Computed values

ωB97X-D3(BJ) run on gaseous RuH2(CO)4⁻, doublet, anion of: tetracarbonyldihydridoruthenium finished: length of the shortest bond between central Ru and ligand H = 1.635 Å, longest center-to-ligand Ru–H distance = 1.651 Å, length of the shortest bond between central Ru and ligand C = 1.899 Å, longest center-to-ligand Ru–C distance = 2.159 Å, smallest carbon–ruthenium–carbon angle = 89 degrees, max. bond angle C-Ru-C = 165 degrees